First-principles data

| Formula | Symmetry | Case | Functional | Result |
|---|---|---|---|---|
| YCoIn5 | P4/mmm | +1.6% [001] uniaxial strain | BLYP | density of states within about 0.2 eV of the Fermi energy 0.459 states/eV per atom; strain-induced change in total energy 1.222 meV per atom; applied uniaxial stress (σ > 0 for tension) 0.975 GPa |
| CaSn2Se3 | Immm | - | PET-OMat-S (machine-learned potential) | atomic volume 27.7 Å^3/atom |